First-principles data

- tetragonal ScTiSi in P4/nmm: DFT (r2SCAN) formation energy -0.7 eV/atom
- rhombohedral Ta3V3CrGa in R3: MACE-MPA-0 (machine-learned potential) formation energy 0.0 eV/atom
- orthorhombic Mg2GaPN4 in Pmn2_1: SevenNet-l3i5 (machine-learned potential) formation energy -0.8 eV/atom
- monoclinic MgSnFeF6 in C2: r²SCAN+rVV10 (remark: doubtful: it includes the strain energy of another functional's geometry) formation energy -2.8 eV/atom
- Hf8SbAs3 in Amm2: DFT-PBEsol formation energy -0.7 eV/atom
- Na2AgPO4 in I-42m: BLYP (remark: doubtful: it includes the strain energy of another functional's geometry) formation energy -1.8 eV/atom
- trigonal HgZn2S3 in P3m1: DFT (r2SCAN) formation energy -0.7 eV/atom
- monoclinic ordered Zr0.75Ti1.25Si in Pm: DFT (r2SCAN) formation energy -0.7 eV/atom
- trigonal VSiGe in P3_112: DFT-PBEsol formation energy -0.4 eV/atom
- rhombohedral Ca2NH in R-3m: DFT (LDA) (remark: doubtful: it includes the strain energy of another functional's geometry) formation energy -1.1 eV/atom
- orthorhombic Mg3Ag3Zn2 in Immm: vdW-DF-C09 (remark: doubtful: it includes the strain energy of another functional's geometry) formation energy -0.2 eV/atom
- trigonal Sr3Al2MoO9 in P-3m1: DFT-PBEsol formation energy -2.9 eV/atom